DFT results

- LuSeO3F in #11, H_O (3-fold site), 1 out of 12: r2SCAN net spin moment of the cell 1 μB
- SbFeO2F2 in #15, Se_O, 1 out of 12: PBEsol net spin moment of the cell 0.000 μB, largest spin moment on one atom 3.858 μB
- HgO in #154, Au_Hg, 1 out of 12: PBEsol+SOC net spin moment of the cell 0.964 μB, largest spin moment on one atom 0.349 μB, largest orbital moment on one atom, in size 0.259 μB
- Hf2Zr2S5Se3 in #156, As_S (site 5 of 5), 1 out of 15: vdW-DF-cx (remark: doubtful) net spin moment of the cell 0.125 μB, largest spin moment on one atom 0.028 μB